With r2SCAN+rVV10, we obtain for La2SnSe (space group Cmcm) a plasma frequency ωp of 2.57 eV, a r.m.s. Fermi speed of 3.46 ×10⁵ m/s, a product of electrical resistivity ρ and carrier mean free path λ of 29.3 ×10⁻¹⁶ Ω m², a ħω_p,min of 2.15 eV, an ωp,max of 2.96 eV and a ρ0λ along the best axis of 22.6 ×10⁻¹⁶ Ω m².
Calculations on C1b MnRhSb with DFT-r2SCAN yield a plasma frequency ωp of 5.52 eV, a r.m.s. Fermi speed of 6.20 ×10⁵ m/s, a product of electrical resistivity ρ and carrier mean free path λ of 10.5 ×10⁻¹⁶ Ω m² and a transport spin polarization of 43 %.